crystal	system	method	remark	transition level above valence band of amorphous InGaZn4O7 (+1/0) [eV]
O vacancy in the vicinity of the a-InGaZn4O7/a-Al2O3 interface	z = 2.2 Å into a-InGaZn4O7 (z = 0 at interface 1), bonding neighbors: 4 Zn	HISS	one site in one model; a metastable level in HSE06; the same calculation in HSE06 missed its lab check	2.25
an O vacancy near the interface of amorphous HfO2 on amorphous InGaZn4O7	4.0 Å into the amorphous InGaZn4O7 from interface 1, at a site bonded to 1 In + 3 Zn	TASK	one site in one model; a metastable level in HSE06; not converged with the cell's size; the same calculation in HSE06 missed its lab check	1.07